We ran ωB97M-V//ωB97X-D3(BJ) on gaseous Co(CO)(N2) (name: carbonyl(dinitrogen)cobalt) (remark: not checked against measurements; spin-contaminated) and found that its adiabatic electron affinity EA_ad is 0.47 eV. We ran PBE0-D3(BJ)//ωB97X-D3(BJ) on gaseous n-C3F7OCF=CF2 (name: perfluoro(propyl vinyl ether)) (remark: this method's mean absolute error is over its lab check's limit) and found that its adiabatic electron affinity EA_ad is 0.41 eV. We ran ωB97M-V//ωB97X-D3(BJ) on gaseous GaH3(thf) (name: trihydrido(tetrahydrofuran)gallium) (remark: not checked against measurements; the ion is at best metastable; a dipole-bound anion wouldn't show in this basis) and found that its adiabatic electron affinity (anion is a weakly bound complex of fragments) is -0.16 eV. When gaseous Mo(OAc)2 (name: bis(acetato)molybdenum) is calculated with ωB97M-V//ωB97X-D3(BJ) (remark: not checked against measurements; a ground state's spin is unsure), the adiabatic electron affinity EA_ad is 0.24 eV and the E(neutral) − E(anion) at the anion's equilibrium geometry is 2.21 eV. When gaseous BBr (name: boron monobromide) is calculated with ωB97M-V//ωB97X-D3(BJ) (remark: not checked against measurements), the adiabatic electron affinity EA_ad is 0.14 eV and the E(neutral) − E(anion) at the anion's equilibrium geometry is 0.43 eV. When gaseous HfCl2(NC4H8) (name: dichloro(pyrrolidino)hafnium) is calculated with ωB97M-V//ωB97X-D3(BJ) (remark: not checked against measurements), the adiabatic electron affinity EA_ad is 0.85 eV. We ran ωB97M-V//ωB97X-D3(BJ) on gaseous SeOF4 (name: tetrafluorooxoselenium) and found that its adiabatic electron affinity EA_ad is 3.79 eV. When gaseous CH3CH2SSCH2CH2 is calculated with ωB97M-V//ωB97X-D3(BJ) (remark: not checked against measurements), the adiabatic electron affinity (anion is a weakly bound complex of fragments) is 2.17 eV. We ran PBE0-D3(BJ)//ωB97X-D3(BJ) on gaseous Zn(tBu)2 (name: bis(tert-butyl)zinc) (remark: not checked against measurements; the ion is at best metastable) and found that its adiabatic electron affinity EA_ad is -0.17 eV and its E(neutral) − E(anion) at the anion's equilibrium geometry is 0.46 eV. We ran CCSD(T)//ωB97X-D3(BJ) on gaseous Al(allyl)Me2 (name: (allyl)dimethylaluminium) (remark: not checked against measurements; the ion is at best metastable) and found that its adiabatic electron affinity EA_ad is -0.02 eV and its E(neutral) − E(anion) at the anion's equilibrium geometry is 0.89 eV. We ran ωB97M-V//ωB97X-D3(BJ) on gaseous ZnEt(vinyl) (name: ethyl(vinyl)zinc) (remark: not checked against measurements; the ion is at best metastable) and found that its adiabatic electron affinity EA_ad is -0.42 eV and its E(neutral) − E(anion) at the anion's equilibrium geometry is 0.21 eV. We ran PBE0-D3(BJ)//ωB97X-D3(BJ) on gaseous Cu(acac)(NH3) (name: (acetylacetonato)(ammine)copper) (remark: not checked against measurements; the ion is at best metastable; a dipole-bound anion wouldn't show in this basis) and found that its adiabatic electron affinity (anion is a weakly bound complex of fragments) is -0.51 eV. We ran r2SCAN-D4//ωB97X-D3(BJ) on gaseous GeH2(OMe)2 (name: dimethoxygermane) (remark: not checked against measurements; the ion is at best metastable) and found that its adiabatic electron affinity EA_ad is -0.21 eV and its E(neutral) − E(anion) at the anion's equilibrium geometry is 1.71 eV. When gaseous SiCl2(NH2)2 (name: diaminodichlorosilane) is calculated with B2GP-PLYP-D3(BJ)//ωB97X-D3(BJ) (remark: not checked against measurements; the ion is at best metastable), the adiabatic electron affinity EA_ad is -0.19 eV and the E(neutral) − E(anion) at the anion's equilibrium geometry is 2.10 eV. When gaseous Zr(NH2)3(NMe2) (name: triamido(dimethylamido)zirconium) is calculated with PBE0-D3(BJ)//ωB97X-D3(BJ) (remark: not checked against measurements; more diffuse functions might bind the anion more; the ion is at best metastable), the adiabatic electron affinity EA_ad is -0.51 eV and the E(neutral) − E(anion) at the anion's equilibrium geometry is 0.20 eV. When gaseous MnS (name: manganese monosulfide) is calculated with ωB97M-V//ωB97X-D3(BJ) (remark: not checked against measurements; a ground state's spin is unsure), the adiabatic electron affinity EA_ad is 1.83 eV and the E(neutral) − E(anion) at the anion's equilibrium geometry is 1.91 eV. We ran B2GP-PLYP-D3(BJ)//ωB97X-D3(BJ) on gaseous SbH2(tBu) (name: (tert-butyl)dihydridoantimony) (remark: not checked against measurements; the ion is at best metastable) and found that its adiabatic electron affinity EA_ad is -0.60 eV and its E(neutral) − E(anion) at the anion's equilibrium geometry is 0.55 eV. When gaseous Si(NH2)(OMe) (name: amido(methoxo)silicon) is calculated with r2SCAN-D4//ωB97X-D3(BJ) (remark: not checked against measurements; more diffuse functions might bind the anion more; the ion is at best metastable), the adiabatic electron affinity EA_ad is -0.34 eV and the E(neutral) − E(anion) at the anion's equilibrium geometry is 0.46 eV. We ran ωB97M-V//ωB97X-D3(BJ) on gaseous (CH3)3CC(OH)CHCO (remark: not checked against measurements) and found that its adiabatic electron affinity (rearranged anion) is 2.82 eV. When gaseous Hf(iPr)3 (name: triisopropylhafnium) is calculated with ωB97M-V//ωB97X-D3(BJ) (remark: not checked against measurements), the adiabatic electron affinity EA_ad is 0.43 eV. We ran CCSD(T)//ωB97X-D3(BJ) on gaseous CF3I (name: trifluoroiodomethane) (remark: not checked against measurements) and found that its adiabatic electron affinity EA_ad is 1.16 eV. When gaseous dmamp (name: 1-dimethylamino-2-methyl-2-propoxyl radical) is calculated with PBE0-D3(BJ)//ωB97X-D3(BJ) (remark: this method's mean absolute error is over its lab check's limit), the adiabatic electron affinity EA_ad is 1.74 eV. We ran ωB97M-V//ωB97X-D3(BJ) on gaseous CF3CF2CH3 (name: 1,1,1,2,2-pentafluoropropane) (remark: not checked against measurements; the ion is at best metastable) and found that its AEA to a markedly elongated anion structure is -0.92 eV and its vertical electron detachment energy of the strongly stretched anion is 2.42 eV. We ran ωB97M-V//ωB97X-D3(BJ) on gaseous InMe2(OMe2) (name: (dimethyl ether)dimethylindium) (remark: not checked against measurements) and found that its adiabatic electron affinity (anion is a weakly bound complex of fragments) is 1.01 eV.